Calculated properties

a free-standing (101) film of 8 cation layers cut from polar orthorhombic (Pca21) HfO2, polar axis c, with 1 H2O taken up on each face and 1 × (H⁺ taken off on the positive face and H⁺ added on the negative face) per 36 Å² cell; HSE06 on r²SCAN+rVV10 geometries (remark: this method missed its lab check; sensitive to the arrangement of H; the k-mesh can miss a band edge); ionisation energy (from the bulk band edge, polarization's positive face) 7.09 eV; ionisation energy (from the bulk band edge, polarization's negative face) 7.32 eV